DFT-r2SCAN gives the (102) surface of orthorhombic Ti₄MoCo (Amm2) a surface energy of 2.2 J/m2. DFT-r2SCAN gives triclinic MnFe₄Ga (P1̄) a largest atomic moment of 3.43 μB, a magnetisation of 2.15 T, a size of the spin polarisation at Fermi level of 42 % and a lead of parallel spins over the best other order of 59 meV per magnetic atom. DFT-r2SCAN predicts that orthorhombic TlO(OH) (Pmn2₁) has a shear modulus of 35 GPa and a Young's modulus of 95 GPa. diffusion Monte Carlo on cohesion (with LDA's fixed nodes, against r2SCAN+rVV10) predicts that rhombohedral AlSiS (R3̄m) has a correction by diffusion Monte Carlo to the cohesive energy of -0.15 eV per atom. DFT-r2SCAN predicts that orthorhombic Ti₂Pd₃ (Cmcm) has a shear modulus of 41 GPa and a Young's modulus of 114 GPa. DFT-HSE06 gives monoclinic SrH(OH) (P2₁/m) a calculated least direct gap of 4.56 eV. DFT-PBEsol predicts that tetragonal LaTiGe (P4/nmm) (remark: the magnetic order is undecided) has a largest atomic moment of 0.15 μB, a magnetisation of 0.03 T, a size of the spin polarisation at Fermi level of 13 % and a lead of parallel spins over the best other order of 1 meV per magnetic atom. DFT-r2SCAN gives orthorhombic Ta₃SiC (Cmcm) a density of 13.67 g/cm³, an energy above competing phases of 12 meV/atom, a cohesive energy of 7.91 eV/atom and a states at Fermi level of 0.40 per eV per atom.